At the LAK on r2SCAN geometries level, an O vacancy holding one H (charge 0; as H on metal; the missing O was bonded to 3 In and 1 Zn; nearest metals In at 1.9 Å, In at 2.4 Å, Zn at 2.5 Å, In at 2.6 Å and Zn at 3.6 Å) in amorphous In-Ga-Zn oxide (In:Ga:Zn = 4:2:3) (remark: not checked against measurements; a learned potential made the glass; it may ionize in a larger cell; this form is never the stable one in HSE06) shows a standard deviation of the complete electron paramagnetic resonance line shape from hyperfine coupling to indium, gallium and hydrogen nuclei of 722.1 mT, a residual In, Ga and H hyperfine-induced ESR width without the dominant nucleus (SD of the full spectrum about its centre) of 20.7 mT and a PR_spin (fraction of cell, ≈170 atoms) of 0.026.
According to r2SCAN, an O atom (bonded to 3 Ga; 3.51 Å from the defect) at interstitial H (charge +1; as a hydroxyl; nearest metals Ga at 2.4 Å, Zn at 2.5 Å, Zn at 2.5 Å, Ga at 2.6 Å and Ga at 2.8 Å) in amorphous gallium-zinc oxide (5:1 Ga:Zn) (remark: such values missed their lab check; a learned potential made the glass) has a ¹⁷O quadrupolar coupling constant C_Q of 4.35 MHz and an asymmetry parameter η of the electric field gradient tensor of 0.42.
According to r2SCAN ΔSCF on r2SCAN+rVV10 geometries, a Si atom (in C4H12NSi; bonded to 2 H and N, and to Ge of the surface) of the adsorbed product of the step Ge-H* + SiH2(NEt2)2 → Ge-SiH2(NEt2)* + HNEt2 on (2×1)-reconstructed Ge(100) surface with each dimer atom capped by one H (adsorbate coverage of 0.78 per nm²) (remark: its lab check passed, but had no case like this; the product may have lower forms) has a binding energy E_b of the silicon 2p3/2 level with respect to the vacuum level of the surface without adsorbates (calibrated to one measured line) of 104.94 eV.
According to HSE06, an Al vacancy complexed with substitutional B on the Al site in wurtzite AlN (charge -1, spin 1, about C1 symmetry, nucleus: B with 4 N at 1.59 to 1.66 Å, part of the defect, 1.59 Å from the atom with the most spin) has a C_Q(¹¹B) of -0.34 MHz, a η_Q of 0.53, a Voronoi spin population of the atom of -0.012 electrons, a net s-electron spin within the atom's projector augmented-wave sphere of -0.005 electrons and a local p-channel spin population (PAW-sphere projection) of -0.015 electrons.
According to PBEsol, adsorbed atomic O on the (110) surface of AlRu [Pm-3m, #221] (unreconstructed vicinal (5 4 -1) surface, steps along [1-11], 10.9 Å terraces, one O per 10.3 Å of step, O at the step bonded to 1 step-edge Al, 1 step-edge Ru and 1 terrace Ru) (remark: converged only to about 0.04 eV) has a WF shift vs. the pristine surface of 0.15 eV.
According to r2SCAN molecular dynamics, the recoil ejection of O from the surface of pristine TiN(100) after an uptake of 22.4 O atoms nm⁻² (outermost O atom with 2 O-Ti bonds to the surface, 9.905 eV recoil along the outward surface normal, 0.71 nm² cell, 0 K, single trajectory) has a potential energy change at 5.1 fs of 2.01 eV, a potential energy change at 11.27 fs of 5.21 eV, a potential energy change at 18.16 fs of 6.86 eV, a potential energy change at 28.89 fs of 7.91 eV, a potential energy change at 42.97 fs of 8.68 eV and a potential energy change at 59.72 fs of 8.93 eV.
According to RPBE//rev-vdW-DF2, the reaction Ru(acac)2(CO)2* + O* → Ru(acac)2(CO)* + CO2* on Ru(0001) precovered with 7.5 O per nm² (1.59 nm² cell, acac: acetylacetonate) (remark: only an estimate, as no saddle converged; the clean surface's cell may differ in width; the clean surface's value is doubtful) has a difference in gas-referenced transition-state energy between the covered and clean surfaces (covered − clean) of 2.65 eV.
At the r2SCAN on r2SCAN+rVV10 geometries level, an O atom (in C3H9O4Si; bonded to H and O; donating an H bond to O) of the adsorbed product of the step O-SiHMe(OEt)* + O3 → O-SiMe(OEt)(OOOH)* (earlier: SiHMe(OEt)2 binds at O-H and loses OEt as EtOH) on α-cristobalite SiO2(101) with 4.9 Q³ silanols/nm² (adsorbate coverage of 0.61 per nm²) (remark: the product may have lower forms) shows a Q_Bader of O (ground state) of -0.62 e.